Simulation summary

Task: estimate the LAK on r2SCAN geometries result for heavily doped AlSb (F-43m) with 1.56% substitution of Al by Cd ([Cd] = 2.7×10²⁰ cm⁻³) (periodic impurity array (q = 0), undoped r2SCAN+rVV10 latt. params., w/o SOC) (remark: not checked against measurements).
Answer: height of the L valley above the bottom of the conduction band in the pure host 0.216 eV, Δ(E_L − E_c) of the L conduction valley on doping -0.004 eV, Γ-valley energy relative to the conduction band minimum in the undoped host 0.706 eV and change from undoped to doped in the band-edge-referenced energy of the conduction valley at k = 0 0.001 eV